compound & symmetry & case & method & result \\
\hline
AgTeO$_{3}$ & No. 14 & - & DFT (r2SCAN) & B$_{0}$ 59 GPa \\
Zr$_{2}$PbO$_{6}$ & No. 7 & - & DFT (r2SCAN) & B$_{0}$ 145 GPa \\
Ga$_{2}$Sc$_{2}$MgO$_{7}$ & No. 186 & - & DFT (r2SCAN) & elastic shear modulus 80 GPa; E 210 GPa \\
Ti$_{3}$Ca$_{4}$O$_{10}$ & No. 61 & - & hybrid DFT (HSE06) & theoretical smallest direct band-gap energy E$_{g}$,dir 4.10 eV; volumetric mass density 3.90 g/cc; decomposition energy (negative if stable) 17 meV per atom \\
CuYSb & No. 187 & (0001) facet & DFT (r2SCAN) & surface energy 1.32 J/m^2 \\
Hf$_{2}$Dy$_{2}$O$_{7}$ pyrochlore & - & - & r2SCAN+rVV10, without spin-orbit coupling, averaged at 300 K, over all directions & average hole effective mass 1.35 m0 \\
AuCuSrO$_{4}$ & No. 15 & - & hybrid DFT (HSE06) & theoretical smallest direct band-gap energy E$_{g}$,dir 2.42 eV; volumetric mass density 7.53 g/cc; decomposition energy (negative if stable) 19 meV per atom \\
NaMg$_{5}$Cr$_{4}$Si$_{5}$O$_{24}$As & No. 120 & - & r2SCAN+U & B$_{0}$ 147 GPa \\